Simulation summary

Task: estimate the PBEsol on HSE06 geometries result for C on O's site next to Y on Hf's site in monoclinic HfO2 (P21/c) (charge +2, spin 1/2, on the O site with 3 Hf at a mean 2.08 Å, about C1 symmetry, nucleus: Y with 6 O at 2.14 to 2.29 Å and 1 C at 2.66 Å, part of the defect, 2.66 Å from the atom with the most spin).
Answer: net spin on the atom (in its Voronoi cell) 0.002 electrons

Q: What does PBEsol on HSE06 geometries give for a cadmium–cadmium defect pair (CdIn–CdIn) in InP (charge -1, spin 1/2, about C2v symmetry, nucleus: In with 4 P at 2.55 to 2.57 Å, 6.4 Å from the atom with the most spin, mean of 2 alike) (remark: probably depends on the cell's size)?
A: The net spin on the atom (in its Voronoi cell) is 0.007 electrons.

Task: estimate the DD-PBE0 on HSE06 geometries result for a sulfur–gallium defect pair (SSi–GaSi) in Si (charge 0, spin 1/2, about C3v symmetry, nucleus: Si with 4 Si at 2.36 Å, 4.5 Å from the atom with the most spin, mean of 3 alike) (remark: probably depends on the cell's size).
Answer: net spin on the atom (in its Voronoi cell) 0.001 electrons

Task: estimate the r2SCAN on HSE06 geometries result for interstitial C in diamond-cubic Ge (Fd-3m) (at the measured lattice, charge +1, spin 1/2, about C2v symmetry, nucleus: Ge with 1 C at 1.95 Å and 3 Ge at 2.43 to 2.55 Å, 1.95 Å from the atom with the most spin, mean of 2 alike).
Answer: net spin on the atom (in its Voronoi cell) -0.010 electrons

Q: What does r2SCAN on HSE06 geometries give for Rh on Si's site in 4H-SiC (P63mc) (4H polytype, charge 0, spin 1/2, on the hexagonal site of Si, about Cs symmetry, nucleus: Si with 4 C at 1.86 to 1.88 Å, 3.12 Å from the atom with the most spin)?
A: The net spin on the atom (in its Voronoi cell) is 0.024 electrons.

Q: What does HSE give for a titanium–calcium defect pair (TiAl–CaAl) in AlN (charge +1, spin 1/2, about C1 symmetry, nucleus: Ti with 4 N at 1.85 to 1.93 Å, part of the defect, 4.76 Å from the atom with the most spin)?
A: The net spin on the atom (in its Voronoi cell) is 0.000 electrons.

Task: estimate the PBEsol on HSE06 geometries result for a zirconium atom occupying a lanthanum lattice site (ZrLa) in A-type La₂O₃ (charge 0, spin 1/2, about Cs symmetry, nucleus: Zr with 5 O at 2.06 to 2.17 Å, part of the defect and with the most spin) (remark: this charge is never the stable one).
Answer: net spin on the atom (in its Voronoi cell) 0.252 electrons

Task: estimate the DD-PBE0 on HSE06 geometries result for an yttrium–yttrium defect pair (YZr–YZr) in zircon-type ZrSiO₄ (charge -1, spin 1/2, about Cs symmetry, nucleus: Y with 8 O at 2.17 to 2.39 Å, part of the defect, 2.34 Å from the atom with the most spin).
Answer: net spin on the atom (in its Voronoi cell) -0.004 electrons